CaV2O6 (C2/m), (010) surface, 7.3 Å film by GGA-PBEsol => EA 4.41 eV
L10 MnGa (P4/mmm), (101) surface, 6.5 Å thick film by GGA-PBEsol => theoretical band gap 0.00 eV
MnCuInAl (P4mm), (110) surface, 6.3 Å thick film by GGA-PBE => magnetic moment 0.76 Bohr magnetons per atom
In5GaP6 (P3m1), neutral Ga_In defect (site 3 of 5), 36 atoms per supercell by GGA-PBE => theoretical largest spacing between adjacent energy levels near the Fermi level 0.359 eV, theoretical energy gap between occupied and unoccupied states 0.359 eV